NaPrTiO4 [P4/nmm] by DFT (r2SCAN) => maximum spin magnetic moment on a single atom 1.905 μB
orthorhombic gadolinium nickelate, S_O defect (4-fold site), 1/24 substitution by hybrid DFT (HSE06) => maximum spin magnetic moment on a single atom 6.948 μB